MACE-MPA-0 (machine-learned potential) predicts that MgHg2Te3 (P-3m1) has a lowest q = 0 optical phonon frequency ν_opt (minus sign if imaginary) of -40.54 cm^-1.